DFT results

* the reaction 1/2 [Cu(iPr-amd)]2(g) + 3/2 [AlCl3]2(g) + 11/2 H2(g) → CuAl2(s) + AlH2(iPr-amd)(g) + 9 HCl(g), iPr-amd: N,N'-diisopropylacetamidinate: optB88-vdW//rev-vdW-DF2 (remark: this method missed its lab check, putting depositions too far uphill) electronic reaction energy ΔE_r 10.00 eV, reaction free energy ΔG(T = 200 °C, p_i = 1 bar for each gas) 7.84 eV, reaction free energy ΔG(T = 300 °C, p_i = 1 bar for each gas) 7.40 eV, reaction free energy ΔG(T = 400 °C, p_i = 1 bar for each gas) 6.97 eV
* bimolecular gas-phase exchange MoO2Br2 + BH3 → MoH(O)2Br + BH2Br: collision-limit rate theory on ωB97M-V//ωB97X-D3(BJ) (remark: not checked against measurements; no saddle was found, and the real rate may be far lower) log₁₀ of an upper limit to the reaction efficiency per collision at 100 °C in the high-pressure limit -4.3, log₁₀ of an upper limit to the reaction efficiency per collision at 200 °C in the high-pressure limit -3.1, log₁₀ of an upper limit to the reaction efficiency per collision at 300 °C in the high-pressure limit -2.4, log₁₀ of an upper limit to the reaction efficiency per collision at 400 °C in the high-pressure limit -1.9
* amorphous 3:1:2 indium-gallium-zinc oxide, In atom (bonded to 5 O; to 6 O without the defect; 2.47 Å from the defect) at an O vacancy holding one H (charge +1; as H on metal; the missing O was bonded to 3 In and 1 Zn; nearest metals Zn at 2.0 Å, In at 2.2 Å, In at 2.5 Å, In at 2.5 Å and In at 3.6 Å): HSE06 on r2SCAN geometries (remark: such values missed their lab check, which had only other elements; a learned potential made the glass) nuclear quadrupole interaction constant C_Q(¹¹⁵In) -170 MHz
* inward hopping of H at the Ir (111) facet, 1.7 H atoms/nm², from its most stable site on the surface to that up to 2.15 Å deep: rev-vdW-DF2 overall energy barrier without zero-point correction 1.69 eV, zero-point energy correction to the barrier -0.01 eV, ν_0(300 °C) 5.2e+12 s⁻¹
* breakdown of MoO2(CH3)Cl already adsorbed on molybdenum (110) into MoO2Cl* and CH3*: RPBE//rev-vdW-DF2 (remark: the barrier may be too low, as DFT didn't follow the whole path) energy barrier for the surface reaction from the adsorbed initial state 0.42 eV
* polar orthorhombic (Pca21) Hf0.5Zr0.5O2 with Ca on 3.12% of the cation sites and compensating vacancies on 1.56% of the O sites, (001) film at -3% biaxial strain, one quasi-random Zr16Hf15CaO63 cell, single domain, axis 1 the long one and 3 along the polarization as counted from fluorite: DFT-PBEsol (remark: not checked against measurements) piezoelectric constant e31 -0.17 C/m2, piezoelectric constant e32 -1.84 C/m2, piezoelectric constant e15 0.10 C/m2, piezoelectric constant e24 0.89 C/m2
* the reaction TiCpCl3* → TiCpCl2* + Cl* on Si-terminated C54-TiSi2(111) precovered with 18.4 Si per nm², 1.36 nm² cell: rev-vdW-DF2 (remark: this method missed its lab check on clean surfaces' barriers; the surface itself rearranges; the layer rearranges into a lower form than its reference; an adsorbed state may be short-lived; the layer is metastable; only an estimate, as no saddle converged; a reactant or product has no intact minimum) transition-state energy relative to the separately adsorbed products 1.43 eV
* otherwise H-covered Si(110), reaction GeH3SiH3(g) → GeH2SiH3* + H* (dissociative adsorption) at two bonded surface atoms (bare Si and bare Si), 1.25 nm² cell: transition-state theory on HSE06-D3(BJ)//r2SCAN+rVV10 with a CCSD(T) cluster correction (remark: r2SCAN+rVV10 missed its lab check on barriers) base-10 log of the elementary-step rate constant, in s⁻¹, from the adsorbed initial state at 800 °C 10.5, base-10 log of the elementary-step rate constant, in s⁻¹, from the adsorbed initial state at 1000 °C 10.8
* gas-phase negative ion formation via e⁻ + SiH3Br → SiH3 + Br⁻: ωB97M-V//ωB97X-D3(BJ) (remark: not checked against measurements) thermochemical threshold at 0 K 0.67 eV
* charge-compensated La-doped tetragonal HfO2 (P42/nmc) with La on 6.25% of cation sites and vacancies on 1.56% of O sites, clamped to the polar phase's (001) plane at -2% biaxial strain, in its own lowest orientation, one quasi-random Hf30La2O63 cell: DFT-PBEsol (remark: not checked against measurements; the tetragonal cell is distorted, and is tetragonal only on average) pseudocubic lattice parameter, shortest axis 4.943 Å, pseudocubic lattice parameter b_pc, with a_pc ≤ b_pc ≤ c_pc 5.154 Å, largest pseudocubic lattice parameter 5.223 Å
* interstitial H near the interface of amorphous HfO2 on amorphous In3GaZn2O8, 3.0 Å into the amorphous In3GaZn2O8 from interface 1, bonded to 1 O at charge +1, bonded to 1 Ga + 1 In at charge -1: DFT-HSE06 (remark: one site in one model) total spin magnetization in charge state -1 0.00 μB, shortest bond length of the H atom, to Ga, charge state -1 1.604 Å, IAO-based partial atomic charge on H at total charge -1 -0.19 e
* single Co adatom on suspended graphene with one C vacancy, biaxially stretched by 4%, at the transition state for passing through: r2SCAN+rVV10 (remark: the spin state depends on the k-mesh) Hirshfeld magnetic moment of Co 0.00 μB, net spin moment 0 μB
* perovskite SrTiO3 with 1 Al for Ti and 1 F for O in 4 formula units, lowest arrangement found, stress-free, space group P4, pseudocubic axes a ≤ b ≤ c: DFT-PBEsol (remark: not checked against measurements; the cell is polar, so this may be a frozen ferroelectric's response; omits the quantum motion that keeps real SrTiO3 non-polar; includes local shifts around the defects) ionic polarization P_ion (nominal charges) 10.7 μC cm⁻²
* amorphous SiO2 with 4.1 OH per nm², TaCl5 adsorbed, 1.45 nm² cell: transition-state theory on optB88-vdW//r2SCAN+rVV10 (remark: not checked against measurements; one patch of a glass that a learned potential made; the slab has a lower form) activation energy for molecular desorption from the Arrhenius equation at 250 °C 1.09 eV, 150 °C rate constant for desorption as the intact molecule, as log10(k/s⁻¹) 4.7, 250 °C rate constant for desorption as the intact molecule, as log10(k/s⁻¹) 7.2, 350 °C rate constant for desorption as the intact molecule, as log10(k/s⁻¹) 8.9, 450 °C rate constant for desorption as the intact molecule, as log10(k/s⁻¹) 10.0
* the aqueous cleavage of the Si-O bond of Si(OH)3-OSiH3 (a cluster model of SiO2) by HF, 6 further explicit waters, etchant at 1 mol/L, associative path: ωB97M-V/C-PCM//B3LYP-D4 (remark: this method missed its lab check; in ωB97M-V/SMD it lies below a neighboring minimum, so is no barrier from that side) Gibbs free energy of TS3 (Si-O bond cleavage) relative to the separated reactants at 25 °C 39.7 kJ mol⁻¹
* diffusion of the Al self-interstitial along the coincidence interface of Al3Sc(111) with N-terminated WC-type TaN(0001), matched at 1:4 surface cells, rotated by 0°, TaN strained by -1.6% and -1.6%: DFT-PBEsol (remark: the same calculation in r2SCAN missed its lab check; an idealized interface) barrier height for diffusive migration along [10-1] 0.14 eV, barrier height for diffusive migration along [-12-1] 0.14 eV, migration barrier along the easiest direction, referenced to bulk 0.10 eV, migration barrier in the easiest direction minus the bulk's, plus the segregation energy -0.47 eV